Simulation summary

Formula; Symmetry; Case; Method; Remark; ΔEf [eV]
CaGaSn intermetallic; P6₃/mmc; neutral vacant calcium site (next to 6 Sn), supercell size: 36 atoms, reference: pure elements; OFR2; doubtful: it includes the strain energy of another functional's geometry; 2.3
Sn4GeSi3; R3m; neutral Si vacancy (next to 3 Si and 1 Sn), 32-atom cell, from the pure elements; r2SCAN; -; -0.3
InGa3Al2N6; P2; neutral Ga vacancy (site 2 of 2), 24-atom cell, from the pure elements; r2SCAN+D3(BJ); doubtful: it includes the strain energy of another functional's geometry; 7.3
K₃YCl₆ (potassium yttrium chloride); R3̄; neutral chlorine interstitial, supercell size: 30 atoms, reference: pure elements; r2SCAN; doubtful: the cell, or its vacuum, may be too small for this result; 0.6
ScZr₂Au₆ intermetallic; C2/m; neutral scandium antisite on the gold site (next to 5 Au, 3 Sc and 2 Zr), supercell size: 27 atoms, reference: pure elements; HSE06; doubtful: it includes the strain energy of another functional's geometry; 1.2
FePd₆Al intermetallic; P4/mmm; neutral palladium antisite on the aluminum site, supercell size: 32 atoms, reference: pure elements; MACE-MPA-0 (machine-learned potential); -; 2.4
WRuCu₂Al₆ intermetallic; Amm2; neutral tungsten antisite on the copper site (14-fold site), supercell size: 30 atoms, reference: pure elements; optB86b-vdW; doubtful: it includes the strain energy of another functional's geometry; 0.4
Ta2Mo2S5Se3; P3m1; neutral S-on-Se antisite (site 2 of 3), 48-atom cell, from the pure elements; HSE06+D3(BJ); doubtful: it includes the strain energy of another functional's geometry; -0.4
GaY₈Sb₃Te₄; R3̄m; neutral boron at an interstitial site, supercell size: 32 atoms, reference: pure elements; PET-MAD-S 1.6 (machine-learned potential); -; 2.1
Fe2Co5Ni5; C2/m; neutral H interstitial, 36-atom cell, from the pure elements; PBEsol; -; -0.1
Ga₈Se₃S₅; P1; neutral sulfur antisite on the selenium site (site 1 of 3), supercell size: 32 atoms, reference: pure elements; PET-OMat-S+D3(BJ) (machine-learned potential); -; -0.4
AuInSn intermetallic; P6₃mc; neutral vacant tin site, supercell size: 24 atoms, reference: pure elements; PBEsol; -; 1.0